transition-state theory on ωB97M(2)//PBE0-D3(BJ) gives the gas-phase reaction HfCl3(OEt) → HfCl3(OH) + C2H4 (remark: not checked against measurements) a log10 of the high-pressure rate constant in s⁻¹ (200 °C) of -14.9, a log10 of the high-pressure rate constant in s⁻¹ (300 °C) of -9.8 and a log10 of the high-pressure rate constant in s⁻¹ (400 °C) of -6.3.